| formula | space group | system | experimental value | functional | remark | result |
|---|---|---|---|---|---|---|
| Ga2InAl7As4Sb6 | Pm, No. 6 | - | - | r2SCAN meta-GGA | - | formation energy per atom -0.3 eV atom⁻¹ |
| Fe5B2Si | I4/mcm, No. 140 | Mn-for-Fe substitution (MnFe) (4-fold site), 5% Mn doping | - | DFT-LDA | - | length of lattice vector a 5.415 Å; cell parameter along the c axis 9.875 Å; average of the 4 shortest interatomic distances from the doping site 2.157 Å; change in cell volume per atom -0.014 % |
| Na3Cl2Br | P-6m2, No. 187 | neutral vacancy on the Na sublattice (VNa) (next to 6 Cl), 24-atom cell, μ_i = μ_i(pure element) | - | r2SCAN meta-GGA | doubtful: it includes the strain energy of another functional's geometry | formation energy 4.7 eV |
| chromium disilicide (CrSi2) | I4/mmm, No. 139 | (110) face, 8.7 Å slab | - | r2SCAN meta-GGA | doubtful | density of states within about 0.2 eV of the Fermi energy 0.630 states/eV per atom |
| CdPbSSe | P3m1, No. 156 | - | - | PET-MAD-S 1.6 (machine-learned potential) | without LO-TO splitting | ω_max(Γ) 205 1/cm |
| (110)-oriented LiNaSiH6 surface | F-43m, No. 216 | 7.5 Å slab | - | HSE06@PBE | - | calculated energy gap 2.7 eV |
| tantalum(V) nitride (Ta3N5) | Cmcm, No. 63 | (001) face, 15.4 Å slab | - | MACE-MPA-0 (machine-learned potential) | - | E_surf 1.7 J/m^2 |
| (0001)-oriented hexagonal close-packed nickel surface | - | 8.0 Å slab | Ni (Fm-3m): mean surface energy 1.94 J/m² (at melting point, in vacuum, zero creep) | DFT (PBEsol) | - | E_surf 2.2 J/m^2 |